DFT results

At the r²SCAN level, TiNb2Pd8 (space group C2/m) shows a plasma frequency of 2.73 eV, a rms Fermi velocity of 2.78 ×10⁵ m/s, a resistivity times mean free path of 20.7 ×10⁻¹⁶ Ω m², a lowest plasma frequency of 2.31 eV, a highest plasma frequency of 3.04 eV and a resistivity times mean free path along best axis of 18.0 ×10⁻¹⁶ Ω m².
According to r²SCAN, Sc<sub>2</sub>Pd<sub>4</sub>In<sub>3</sub> intermetallic (space group P-3m1, #164) has a plasma frequency of 4.41 eV, a rms Fermi velocity of 5.65 ×10⁵ m/s, a resistivity times mean free path of 15.3 ×10⁻¹⁶ Ω m², a lowest plasma frequency of 3.46 eV, a highest plasma frequency of 4.81 eV and a resistivity times mean free path along best axis of 13.0 ×10⁻¹⁶ Ω m².
At the r²SCAN level, HfZrCu2 (space group P4/mmm) shows a plasma frequency of 4.16 eV, a rms Fermi velocity of 4.29 ×10⁵ m/s, a resistivity times mean free path of 13.5 ×10⁻¹⁶ Ω m², a lowest plasma frequency of 3.28 eV, a highest plasma frequency of 4.54 eV and a resistivity times mean free path along best axis of 11.5 ×10⁻¹⁶ Ω m².
At the r²SCAN level, Ca<sub>5</sub>ScMg<sub>6</sub> intermetallic (space group Immm, #71) shows a plasma frequency of 4.16 eV, a rms Fermi velocity of 5.08 ×10⁵ m/s, a resistivity times mean free path of 15.4 ×10⁻¹⁶ Ω m², a lowest plasma frequency of 3.98 eV, a highest plasma frequency of 4.39 eV and a resistivity times mean free path along best axis of 14.4 ×10⁻¹⁶ Ω m².